DFT results

Q: What does PBE give for WC-type MoP (-2.25% biaxial strain in the (0001) plane, other dimensions held)?
A: The lowest optical phonon frequency at Γ (imaginary shown as negative) is 419.8 cm⁻¹.

Task: estimate the PET-OMat-S (machine-learned potential) result for rhombohedral GeSi₃ (space group R3m, rhombohedral) (+2% biaxial strain in the (0001) plane).
Answer: lowest optical phonon frequency at Γ (imaginary shown as negative) 97.52 cm⁻¹

Task: estimate the PET-MAD-S 1.6 (machine-learned potential) result for monoclinic Cd₄SSe₂Te (space group Pm, monoclinic).
Answer: lowest optical phonon frequency at Γ (imaginary shown as negative) 25.72 cm⁻¹

Task: estimate the MACE-MPA-0 (machine-learned potential) result for Ca3O2Se (space group I4/mmm).
Answer: lowest optical phonon frequency at Γ (imaginary shown as negative) -104.3 cm⁻¹

Q: What does PBEsol give for orthorhombic Al₄PSb₃ (space group Pmm2, orthorhombic) (+2% biaxial strain in the (001) plane)?
A: The lowest optical phonon frequency at Γ (imaginary shown as negative) is 59.51 cm⁻¹.

Q: What does MACE-MPA-0 (machine-learned potential) give for Ga12P6BiSb4As (space group Cm)?
A: The lowest optical phonon frequency at Γ (imaginary shown as negative) is 51.56 cm⁻¹.

Task: estimate the MACE-MPA-0 (machine-learned potential) result for ZrTaAl4 (space group Imma).
Answer: lowest optical phonon frequency at Γ (imaginary shown as negative) 75.84 cm⁻¹

Task: estimate the MACE-MPA-0 (machine-learned potential) result for trigonal LiSbTe₂ (space group P3̄m1, trigonal).
Answer: lowest optical phonon frequency at Γ (imaginary shown as negative) 66.86 cm⁻¹

Q: What does PBE give for LaLuO3 (space group P21/m)?
A: The lowest optical phonon frequency at Γ (imaginary shown as negative) is 78.23 cm⁻¹.

Task: estimate the PBE result for rhombohedral TiSiC₂ (space group R3m, rhombohedral).
Answer: lowest optical phonon frequency at Γ (imaginary shown as negative) 165.1 cm⁻¹

Q: What does LDA give for tetragonal Ga₂PSb (space group P4̄m2, tetragonal)?
A: The lowest optical phonon frequency at Γ (imaginary shown as negative) is 68.81 cm⁻¹.

Task: estimate the PBEsol result for TaRhCo2 (space group P4/mmm).
Answer: lowest optical phonon frequency at Γ (imaginary shown as negative) 139.5 cm⁻¹

Q: What does optB86b-vdW give for cubic Al₄PN₃ (space group P4̄3m, cubic)?
A: The lowest optical phonon frequency at Γ (imaginary shown as negative) is 240.4 cm⁻¹.

Q: What does PET-OMat-S (machine-learned potential) give for trigonal PtCoRuSi₆ (space group P3m1, trigonal)?
A: The lowest optical phonon frequency at Γ (imaginary shown as negative) is 62.12 cm⁻¹.

Task: estimate the SevenNet-0 (machine-learned potential) result for trigonal SnSiO₄ (space group P321, trigonal).
Answer: lowest optical phonon frequency at Γ (imaginary shown as negative) -64.35 cm⁻¹

Q: What does PBE+D3 give for CaGaSiH (space group P3m1)?
A: The lowest optical phonon frequency at Γ (imaginary shown as negative) is 153.7 cm⁻¹.

Task: estimate the PBEsol result for orthorhombic MoW₂Ta (space group Pmmm, orthorhombic).
Answer: lowest optical phonon frequency at Γ (imaginary shown as negative) 144.1 cm⁻¹

Q: What does rigid-ion Morse (force field) give for Zr3GeO8 (space group P4/mmm)?
A: The lowest optical phonon frequency at Γ (imaginary shown as negative) is -183.1 cm⁻¹.

Task: estimate the PET-OMat-S (machine-learned potential) result for MnP-type NiSi (space group Pnma, orthorhombic) (+2% biaxial strain in the (001) plane).
Answer: lowest optical phonon frequency at Γ (imaginary shown as negative) 150.3 cm⁻¹

Q: What does PBE+D3(BJ) give for hexagonal GaInSeTe (space group P6̄m2, hexagonal) (+1% biaxial strain in the (0001) plane, other dimensions held) (remark: doubtful: differences from other cells or methods may come from unequal k-meshes, smearings or other settings)?
A: The lowest optical phonon frequency at Γ (imaginary shown as negative) is 17.30 cm⁻¹.

As measured, Y2O3 (Ia-3) has an electronic permittivity of 3.7 (square of refractive index). As measured, Y2O3 (bixbyite, Ia-3) has a refractive index of 1.91 (at 589 nm).
Task: estimate the PBE result for hexagonal Y₂O₃ (space group P3̄m1, trigonal).
Answer: lowest optical phonon frequency at Γ (imaginary shown as negative) 133.2 cm⁻¹, orientationally averaged electronic relative permittivity εr,∞ 4.426, directionally averaged long-wavelength refractive index 2.104 and optical anisotropy Δn (ne − no) -0.049

Q: What does PET-OMat-S (machine-learned potential) give for hexagonal PbGa₂MnO₆ (space group P6̄m2, hexagonal)?
A: The lowest optical phonon frequency at Γ (imaginary shown as negative) is -179.1 cm⁻¹.

Task: estimate the PBE+D3(BJ) result for trigonal Zn₂NCl (space group P3m1, trigonal).
Answer: lowest optical phonon frequency at Γ (imaginary shown as negative) 69.86 cm⁻¹

Task: estimate the PET-OMat-S+D3(BJ) (machine-learned potential) result for MgScSe2I (space group P2/m).
Answer: lowest optical phonon frequency at Γ (imaginary shown as negative) -104.3 cm⁻¹